ZrTi₂SnS₈ (space group No. 12), sheared by +4.5% between the [010] and [001] axes by r²SCAN => mean distance to the nearest neighbour 2.461 Å, shortest distance from S to its first shell of neighbours 2.435 Å, longest distance from S to its first shell of neighbours 2.592 Å
GdLiS₂ (space group No. 166), constrained to the GdInS₂ lattice by PBEsol => mean distance to the nearest neighbour 2.868 Å, mean distance from the Li site to its 6 nearest neighbours 3.087 Å
FePd₂Cu (space group No. 139), up-up-down-down magnetic structure by PBEsol => mean distance to the nearest neighbour 2.613 Å
KLaZrSnO₆ (space group No. 82), under biaxial strain of +2% in the (110) plane, other dimensions fixed by r²SCAN => mean distance to the nearest neighbour 2.204 Å, shortest distance from K to its first shell of neighbours 2.803 Å, longest distance from K to its first shell of neighbours 3.588 Å
Cs₂Rb₂KCuSb₂ (space group No. 166), under biaxial strain of +2% in the (101̄0) plane, other dimensions fixed by HSE06 => mean distance to the nearest neighbour 3.326 Å, shortest distance from K to its first shell of neighbours 3.919 Å, longest distance from K to its first shell of neighbours 4.409 Å
MnFe₂Pd₂Ni₇ (space group No. 25), under biaxial strain of +3% in the (001) plane, other dimensions fixed by PBEsol => mean distance to the nearest neighbour 2.531 Å, shortest distance from Pd to its first shell of neighbours 2.585 Å, longest distance from Pd to its first shell of neighbours 2.628 Å
In7GaSe4S4 (space group P3m1), +1.5% uniaxial strain along [0001], other dimensions held by HSE06+D3 => mean distance to the nearest neighbour 2.559 Å, shortest distance from In to its first shell of neighbours 2.525 Å, longest distance from In to its first shell of neighbours 2.800 Å
CN₆O (space group No. 62), biaxially strained by +1.5% in the (001) plane by r2SCAN+D3(BJ) => mean distance to the nearest neighbour 1.180 Å, shortest distance from C to its first shell of neighbours 1.217 Å, longest distance from C to its first shell of neighbours 1.217 Å, strain normal to the (001) plane -0.773 %
CoNi2Pt3Al6 (space group Pm), on the lattice of CoNi2Cu3Al6 by r²SCAN => mean distance to the nearest neighbour 2.463 Å, mean distance from the Pt site to its 14 nearest neighbours 2.705 Å
EuSe₂ (space group No. 129), constrained to the LaSe₂ lattice by PBEsol => mean distance to the nearest neighbour 2.981 Å, mean distance from the Eu site to its 9 nearest neighbours 3.105 Å
MgHg₃S₂Se₂ (space group No. 42), constrained to the MgCd₃S₂Se₂ lattice by HSE06 => mean distance to the nearest neighbour 2.523 Å, mean distance from the Hg site to its 4 nearest neighbours 2.609 Å
Bi₂SbSe₄ (space group No. 74), constrained to the Bi₂SbTe₄ lattice by r²SCAN => mean distance to the nearest neighbour 3.042 Å, mean distance from the Se site to its first shell of neighbours 3.101 Å
Fe3PbTe2 (space group P63/mmc), on the lattice of Fe3GeTe2 by rVV10 => mean distance to the nearest neighbour 2.576 Å, mean distance from the Pb site to its 3 nearest neighbours 2.349 Å
Hf4C3O (space group R-3m), on the lattice of Ti4C3O by r²SCAN => mean distance to the nearest neighbour 2.135 Å, mean distance from the Hf site to its 6 nearest neighbours 2.163 Å
SnCd₅Se₃TeS₂ (space group No. 8), constrained to the SnGe₅Se₃TeS₂ lattice by PBEsol => mean distance to the nearest neighbour 2.759 Å, mean distance from the Cd site to its 6 nearest neighbours 2.820 Å
Rh₂PbAs (space group No. 26), constrained to the Rh₂GeAs lattice by r²SCAN => mean distance to the nearest neighbour 2.388 Å, mean distance from the Pb site to its 6 nearest neighbours 2.568 Å
Ru2IrCo3Ni2 (space group Pmmm), +1.5% biaxial strain in the (001) plane, other dimensions held by PBEsol => mean distance to the nearest neighbour 2.537 Å, shortest distance from Ni to its first shell of neighbours 2.516 Å, longest distance from Ni to its first shell of neighbours 2.601 Å
GaSnO₃ (space group No. 162), constrained to the AlSnO₃ lattice by r²SCAN => mean distance to the nearest neighbour 1.946 Å, mean distance from the Ga site to its 6 nearest neighbours 1.943 Å
MgZr2Pt9 (space group P4/mmm), +2% biaxial strain in the (110) plane, other dimensions held by r²SCAN => mean distance to the nearest neighbour 2.825 Å, shortest distance from Zr to its first shell of neighbours 2.820 Å, longest distance from Zr to its first shell of neighbours 2.916 Å
NaRhF6 (space group R-3), +1% biaxial strain in the (0001) plane, other dimensions held by r²SCAN => mean distance to the nearest neighbour 1.922 Å, shortest distance from Na to its first shell of neighbours 2.272 Å, longest distance from Na to its first shell of neighbours 2.272 Å
MoAl2 (space group I4/mmm), on the lattice of CoAl2 by r²SCAN => mean distance to the nearest neighbour 2.531 Å, mean distance from the Mo site to its 8 nearest neighbours 2.531 Å
VAu2 (space group Cmcm), -1.5% biaxial strain in the (001) plane, other dimensions held by PBEsol (remark: doubtful: the cell's symmetry or starting geometry may have kept it from a lower structure) => mean distance to the nearest neighbour 2.713 Å, shortest distance from V to its first shell of neighbours 2.713 Å, longest distance from V to its first shell of neighbours 2.789 Å
Mg₆SnAl (space group No. 123), constrained to the Mg₆GaAl lattice by r²SCAN => mean distance to the nearest neighbour 3.024 Å, mean distance from the Sn site to its 12 nearest neighbours 3.092 Å
ScInSi₂O₇ (space group No. 74), under biaxial strain of -3% in the (001) plane, other dimensions fixed by r²SCAN => mean distance to the nearest neighbour 1.815 Å, shortest distance from Si to its first shell of neighbours 1.732 Å, longest distance from Si to its first shell of neighbours 1.767 Å
GeSn₁₁ (space group No. 157), sheared by +4.5% between the [0001] and [11̄00] axes by r²SCAN => mean distance to the nearest neighbour 2.759 Å, shortest distance from Ge to its first shell of neighbours 2.662 Å, longest distance from Ge to its first shell of neighbours 2.685 Å
Zr8Fe3Pt (space group C222), +3.6% shear strain between [001] and [010] by r²SCAN => mean distance to the nearest neighbour 2.680 Å, shortest distance from Zr to its first shell of neighbours 2.617 Å, longest distance from Zr to its first shell of neighbours 2.849 Å
Sr3Ru2O7 (space group I4/mmm), +2% biaxial strain in the (110) plane, other dimensions held by r²SCAN => mean distance to the nearest neighbour 2.152 Å, shortest distance from Sr to its first shell of neighbours 2.538 Å, longest distance from Sr to its first shell of neighbours 2.850 Å
CoAu₂CuGe₂ (space group No. 12), constrained to the CoAu₂CuSn₂ lattice by PBEsol => mean distance to the nearest neighbour 2.653 Å, mean distance from the Ge site to its 9 nearest neighbours 2.761 Å
CrAg₅ (space group No. 65), UUD spin structure by PBEsol => mean distance to the nearest neighbour 2.840 Å
Cu₂GeSTe₂ (space group No. 44), sheared by +1.5% between the [100] and [010] axes by r²SCAN => mean distance to the nearest neighbour 2.386 Å, shortest distance from Te to its first shell of neighbours 2.548 Å, longest distance from Te to its first shell of neighbours 2.618 Å
Nb₂TaN₃ (space group No. 139), constrained to the Nb₂VN₃ lattice by PBEsol => mean distance to the nearest neighbour 2.122 Å, mean distance from the Ta site to its 6 nearest neighbours 2.138 Å
VCo₂Si₃ (space group No. 160), +1.5% [0001] uniaxial strain, lateral dimensions fixed by r²SCAN => mean distance to the nearest neighbour 2.315 Å, shortest distance from Si to its first shell of neighbours 2.316 Å, longest distance from Si to its first shell of neighbours 2.763 Å